crystal & system & method & remark & core-level Zn 2p3/2 binding-energy shift (relative to the substrate's own line) [eV] \\
\hline
bare w-ZnO(10-10) & surface Zn atom (bonded to 3 O, and to C of the adsorbate; 0.3 Å above the adsorbate-free surface's top heavy atom) beside the adsorbed product of the step GaMe3 → GaMe2* + Me*, surface coverage 0.75 nm⁻² & HSE06 ΔSCF on r2SCAN+rVV10 geometries & its lab check passed, but had no case like this; the product may have lower forms & -0.33 \\